Calculated properties

[DFT (r2SCAN)] Pt2GeSi (Pmc2_1), (010) face, 6.1 Å thick: density of states within about 0.2 eV of the Fermi energy = 0.511 states/eV per atom
[DFT (r2SCAN)] Ti2CN (C2/m), (010) face, 4.5 Å thick: density of states within about 0.2 eV of the Fermi energy = 0.351 states/eV per atom
[DFT-PBE] SrPtSi (P2_13), (001) face, 13.1 Å thick: density of states within about 0.2 eV of the Fermi energy = 0.455 states/eV per atom
[DFT-PBEsol] hcp Tc (P6_3/mmc), (10-10) face, 11.8 Å thick: density of states within about 0.2 eV of the Fermi energy = 0.964 states/eV per atom
[DFT-PBEsol] Hf3ZrN4 (R-3m), (11-20) surface, 8.0 Å film: density of states within about 0.2 eV of the Fermi energy = 0.530 states/eV per atom
[DFT (r2SCAN)] Zr3Ga2 (P4/mbm), (100) face, 3.6 Å thick: density of states within about 0.2 eV of the Fermi energy = 1.444 states/eV per atom
[DFT-PBE] Ta (Im-3m): density of states within about 0.2 eV of the Fermi energy = 1.353 states/eV per atom, average electron speed at the Fermi level = 5.865 10⁵ m/s
[WC] Rh, (111) film, about 9 Å thick: density of states within about 0.2 eV of the Fermi energy = 1.622 states/eV per atom
[DFT-PBE] NbMoPd2Si2 (Pmn2_1), (100) face, 7.4 Å thick: density of states within about 0.2 eV of the Fermi energy = 0.734 states/eV per atom
[DFT-PBEsol] Zn, (10-10) film, approximately 11 Å thick, with Mg on the outermost Zn sites: density of states within about 0.2 eV of the Fermi energy = 0.322 states/eV per atom
[DFT (LDA)] L10 NiCu (P4/mmm), (110) face, 14.0 Å thick: density of states within about 0.2 eV of the Fermi energy = 1.599 states/eV per atom
[DFT (r2SCAN)] Ti2CrN3 (Immm), (001) face, 13.2 Å thick: density of states within about 0.2 eV of the Fermi energy = 0.326 states/eV per atom, spin polarization ratio near the Fermi energy = -9.44 %, largest single-site spin moment (m_max) = 2.549 Bohr magnetons